DFT results

| compound | case | theory | remark | N↑ − N↓ summed over all C atoms [electrons] | N↑ − N↓ summed over all F atoms [electrons] | N↑ − N↓ summed over all N atoms [electrons] | N↑ − N↓ summed over all Si atoms [electrons] |
|---|---|---|---|---|---|---|---|
| 4H-SiC | complex of carbon-site fluorine and carbon-site nitrogen, 4H polytype, charge +1, spin 1/2, on the hexagonal site of C and the quasi-cubic site of C, about C1 symmetry | PBEsol on HSE06 geometries | this charge is never the stable one | 0.28 | 0.05 | 0.00 | 0.67 |